Simulation summary

Within PBE, the (010) facet of chalcostibite copper antimony disulfide (7.7 Å slab) is found to have a conduction band minimum below the vacuum level of 4.32 eV. As measured, CuSbS2 (Pnma) has an electron affinity of 3.43 eV (XPS).

Within rSCAN, the Hᵢ⁰ defect in cotunnite-type calcium hydride (Ca-rich case, periodic cell with 24 atoms) (remark: doubtful: it includes the strain energy of another functional's geometry) is found to have a formation energy E_f of 2.81 eV.